First-principles data

According to DFT-r2SCAN, BaRh6Ga12 (R-3m) has a shear modulus of 47.2 GPa, a Young's modulus of 124 GPa, a Poisson ratio of 0.31, a density of 8.17 g/cm³, a hydrostatic bulk modulus of 111 GPa and a universal anisotropy index of 0.33. At the DFT-r2SCAN level, SrZnSn (P63/mmc) shows a shear modulus of 30.9 GPa, a Young's modulus of 74.9 GPa, a Poisson ratio of 0.21, a density of 5.29 g/cm³, a hydrostatic bulk modulus of 41.4 GPa and a universal anisotropy index of 0.51. At the DFT-r2SCAN level, BaYAu (P4/nmm) shows a shear modulus of 9.4 GPa, a Young's modulus of 25.9 GPa, a Poisson ratio of 0.38, a density of 6.92 g/cm³, a hydrostatic bulk modulus of 35.3 GPa and a universal anisotropy index of 0.85. At the r²SCAN+U level, GeVO(PO4) (P-1) shows a shear modulus of 45.5 GPa, a Young's modulus of 101 GPa, a Poisson ratio of 0.11, a density of 3.90 g/cm³, a hydrostatic bulk modulus of 37.6 GPa and a universal anisotropy index of 1.2. At the DFT-r2SCAN level, ordered Ba0.5Ca0.5Pd2In (P-6m2) shows a shear modulus of 24.0 GPa, a Young's modulus of 62.6 GPa, a Poisson ratio of 0.30, a density of 7.41 g/cm³, a hydrostatic bulk modulus of 48.6 GPa and a universal anisotropy index of 0.72. According to r²SCAN+U, MgCoO(PO4) (P-1) has a shear modulus of 68.4 GPa, a Young's modulus of 174 GPa, a Poisson ratio of 0.28, a density of 3.71 g/cm³, a hydrostatic bulk modulus of 127 GPa and a universal anisotropy index of 0.46. At the r²SCAN+rVV10 level, ZnInGaTeS3 (P1) shows a shear modulus of 22.7 GPa, a Young's modulus of 58.2 GPa, a Poisson ratio of 0.28, a density of 4.54 g/cm³, a hydrostatic bulk modulus of 43.2 GPa and a universal anisotropy index of 1.4. According to DFT-r2SCAN, CoRu (Pmma) has a shear modulus of 131 GPa, a Young's modulus of 334 GPa, a Poisson ratio of 0.28, a density of 11 g/cm³, a hydrostatic bulk modulus of 249 GPa and a universal anisotropy index of 0.21. According to DFT-r2SCAN, CaLa2RuC4 (C2/m) has a shear modulus of 36.5 GPa, a Young's modulus of 96.3 GPa, a Poisson ratio of 0.32, a density of 5.72 g/cm³, a hydrostatic bulk modulus of 87.1 GPa and a universal anisotropy index of 4.0. According to DFT-r2SCAN, filled skutterudite CeOs4P12 has a shear modulus of 131 GPa, a Young's modulus of 319 GPa, a Poisson ratio of 0.22, a density of 7.98 g/cm³, a hydrostatic bulk modulus of 188 GPa and a universal anisotropy index of 0.00. As measured, it has a bulk modulus of 150 GPa (filled skutterudite, LaFe4P12 type, x-ray diffraction). According to r²SCAN+U, CaMnTi(PO4)3 (Cc) has a shear modulus of 42.2 GPa, a Young's modulus of 114 GPa, a Poisson ratio of 0.35, a density of 3.09 g/cm³, a hydrostatic bulk modulus of 125 GPa and a universal anisotropy index of 0.96. At the DFT-r2SCAN level, Mg2PtGe2 (C2/m) shows a shear modulus of 28.2 GPa, a Young's modulus of 76.5 GPa, a Poisson ratio of 0.36, a density of 7.10 g/cm³, a hydrostatic bulk modulus of 88.9 GPa and a universal anisotropy index of 2.4.